DFT results

According to r2SCAN meta-GGA, Y2(CO3)2(SO4) (C2/c) has a density of 3.65 g/cm³, an energy above competing phases of 35 meV/atom and a cohesive energy of 6.01 eV/atom.
At the r2SCAN meta-GGA level, ThNCl (P4/nmm) shows a density of 7.98 g/cm³, an energy above competing phases of -318 meV/atom and a cohesive energy of 6.45 eV/atom.
According to r2SCAN meta-GGA, BaIrB (Cmce) has a formation energy of -0.32 eV/atom.
At the r2SCAN+rVV10 level, BrCl (C2/m) shows a magnetic moment of 0.00 μB/atom.
According to r2SCAN meta-GGA, CaGa2N2 (P-6m2) has an electron effective mass of 0.21 m_e.
According to r2SCAN meta-GGA, orthorhombic RhSi has a formation energy of -0.85 eV/atom. In the lab, RhSi (P213) shows a formation enthalpy of -122.17 kJ/mol, or -0.63312 eV/atom.
At the r2SCAN, for the best-conducting or the mean polarisation level, SrTl2In (P4/mmm) shows an energy of the lowest plasmon for the best-conducting or the mean polarisation of 10.28 eV.
According to r2SCAN+rVV10, orthorhombic Bi2Se3 (Pnma) has a lowest optical vibration at Γ of 13 cm⁻¹, a highest vibration at Γ, with the longitudinal shift of 193 cm⁻¹ and a mean frequency of the polar vibrations of 60 cm⁻¹.
At the r2SCAN meta-GGA level, ScGaO3 (P6_3cm) shows a volume of 10.9 Å³/atom.
According to r2SCAN+rVV10, CsPtTlP2 (Cmcm) (remark: without LO-TO splitting) has a highest zone-center phonon of 503 cm-1.
At the r2SCAN meta-GGA level, SrCaN (R3m) shows a resistivity at 300 K of 9.8 μΩ cm.
According to HSE06 hybrid DFT, RbPaCl6 (R-3) has a calculated band gap of 4.25 eV.
According to r2SCAN meta-GGA, ScOF (P2_1/m) has a density of 3.87 g/cm³, an energy above competing phases of 30 meV/atom and a cohesive energy of 6.63 eV/atom.
According to r2SCAN+rVV10, K2NiPt2Te4 (Fmmm) has a volume of 29.2 Å³/atom.
According to r2SCAN+rVV10, Pb2SnBrF5 (Cm) has a lowest optical vibration at Γ of 35 cm⁻¹, a highest vibration at Γ, with the longitudinal shift of 399 cm⁻¹ and a least principal static permittivity of 18.02.
At the r2SCAN+rVV10, for the best-conducting or the mean polarisation level, KCu2S2 (P-3m1) shows an energy of the lowest plasmon for the best-conducting or the mean polarisation of 1.77 eV.
At the r2SCAN meta-GGA level, KLi2LaF6 (P4/mmm) shows a formation energy of -3.64 eV/atom.
According to r2SCAN meta-GGA, AuAl (P2_13) has a formation energy of -0.31 eV/atom. When AuAl (phase not stated) is measured, the formation enthalpy is -77.4 kJ/mol, or -0.401 eV/atom (assumed ordered).
At the GW (G0W0@r2SCAN) level, MgGe2Se2 (P-3m1) (start: r²SCAN) shows a calculated band gap of 0.70 eV.
According to r2SCAN meta-GGA, KSr2Ca2Ta3S12 (I-42d) has a calculated Kane energy of the transition across the least direct gap of 0.67 eV.
According to r2SCAN meta-GGA, Ra2ZnTeO6 (Fm-3m) (remark: without LO-TO splitting) has a highest zone-center phonon of 657 cm-1.
At the r2SCAN+rVV10 level, Cs3InGe3Cl12 (R3m) shows a hydrostatic piezoelectric coefficient of 44.9 pC/N, a least principal strain coefficient in a field along the polar axis of 13.0 pC/N, a largest piezoelectric shear coefficient of 43.9 pC/N and a largest coupling of a shear thickness vibration of 18.3 %.
According to at 0 K, r2SCAN+rVV10, CsGaSbBr7 (Cmc21) has a largest clamped Pockels coefficient r of 5.51 pm/V, a largest clamped n³r of 35.2 pm/V and a clamped n³r over the permittivity along the field in the best direction of 5.64 pm/V.
At the HSE06 hybrid DFT level, CsLiTe (P4/nmm) shows a volume of 35.4 Å³/atom.